Computed values

Crystal; Space group; Case; Functional; Remark; Result
WSi2; I4/mmm; W vacancy; DFT (PBEsol); "the same calculation in r2SCAN missed its lab check on diffusion in compounds; may not be converged with the cell's size"; effective formation energy (stoichiometric crystal at 300 °C) 2.00 eV
silicon adatom on the silicon-terminated (001) face of MoSi2 (C11b); -; ideal cut, lowest-energy termination; RPBE; "not checked against measurements; this ideal face wouldn't be stable in equilibrium; may not be converged with the cell's size"; effective formation energy (against the bulk, stoichiometric crystal at 300 °C) -0.51 eV